First-principles data

Crystal; Symmetry; System; Method; Result; lab value
Cu4AgAl5; #123; +2.4% uniaxial strain along [110], other dimensions held; PET-OMAD-S (machine-learned potential); "E_strained − E_unstrained 5.055 meV per atom; uniaxial stress (tension positive) 4.598 GPa"; -
ScPdGa; #194; -; WC; electronic density of states near the Fermi level (within about 0.2 eV) 0.451 states/eV per atom; -
WAlO4; #12; +2% biaxial strain in the (100) plane; DD-r2SCANH; calculated E_g^dir 2.719 eV; -
V2MoGe2; #127; +1% biaxial strain in the (110) plane; HSEsol; V/N 14.0 Å³ per atom; -
MgNi5; #189; -; MACE-MPA-0 (machine-learned potential); ΔH_f -0.02 eV/atom; -
Pd6AuCu; P4/mmm; -; EAM (force field); "elastic stiffness constant C44 67.64 GPa; ν (Hill average) 0.385; speed of sound (longitudinal, polycrystalline) 4.360 km/s; shear sound speed (polycrystalline) 1.889 km/s; Debye temperature derived from elastic moduli 259.3 K"; -
Cs2CuH4; #139; -; HSE; magnetization M 0.14 μ_B/atom; -
silver indium selenide; #84; -; AM05; calculated energy gap 2.19 eV; AgInSe2 (chalcopyrite, I-42d): band gap 1.2 eV (direct)